With DFT-PBE, we obtain for the aluminum antimonide AlSb (P6₃/mmc, hexagonal) (remark: doubtful: it includes the strain energy of another functional's geometry) an energy relative to the zinc blende structure of 198.2 meV/atom. With revTPSS, we obtain for 4H-SiC (P63mc) (started as P63mc (form 1)) an energy relative to the zinc blende structure of -1.00 meV/atom. With DFT (r2SCAN), we obtain for wurtzite GaP (P63mc) an energy relative to the zinc blende structure of 10.54 meV/atom. Calculations on body-centered tetragonal ZnO with DFT (LDA) (remark: doubtful: it includes the strain energy of another functional's geometry) yield an energy relative to the zinc blende structure of 30.38 meV/atom.